First-principles data

| Compound | Space group | Theory | Crystal density [g cm⁻³] | Nearest-neighbor distance averaged over all atoms [Å] | Unit-cell edge length a [Å] | Length of lattice vector c [Å] | Ti-site bond length averaged over the 3 nearest neighbours [Å] |
|---|---|---|---|---|---|---|---|
| Ta4Ti2C3 | P31m | r²SCAN | 11.66 | 2.163 | 5.347 | 4.921 | 2.154 |